Compound, Space group, System, Method, Remark, Result
CH3N(C)CHCH(O)N(CH2)CH3(ads) on Co(0001), -, -, rev-vdW-DF2, this method missed its lab check, "ΔE_form (ref. CH4(g), NH3(g), H2O(g), H2(g)) 6.88 eV"
SnCl4 + CH3SH → Sn(CH3S)Cl3 + HCl protolysis transition state in the gas phase, -, singlet path, ωB97X-D3(BJ), -, breaking Sn–Cl bond length 2.71 Å; breaking-bond Sn-Cl MBO 0.49; breaking H–S bond length 1.60 Å; breaking-bond H-S MBO 0.49; interatomic distance R(Sn-S) of the incipient bond 2.45 Å; Mayer bond order of the developing tin–sulfur bond 0.79
a shorted capacitor of tetragonal (P4mm) PbTiO3 (001) between Ni-ended NiAl(001) electrodes, -, "16 cation planes thick, ending in TiO2 below and PbO above, CsCl-type NiAl strained to fit the film, abrupt single-domain model", RPBE on r²SCAN+rVV10 geometries, "not checked against measurements; carriers spilled into the film in r2SCAN+rVV10, so barriers and fields reflect a pinned band edge, not the interface", interface-averaged electron Schottky barrier in the up-polarized state minus that in the down-polarized state 0.42 eV
monoclinic hafnium oxide, "P21/c, No. 14", "complex formed by La on the Hf site and N on the O site, charge -1, spin 1/2, on the O site with 4 Hf at a mean 2.20 Å, about C1 symmetry, nucleus: Hf with 6 O at 2.04 to 2.32 Å and 1 N at 2.17 Å, 2.17 Å from the atom with the most spin", HSE06, this charge is never the stable one; the isotropic part lacks core polarization, isotropic hyperfine coupling constant of ¹⁷⁷Hf -19.6 MHz; axial part (A∥ − A_iso)/2 of the ¹⁷⁷Hf hyperfine tensor -0.91 MHz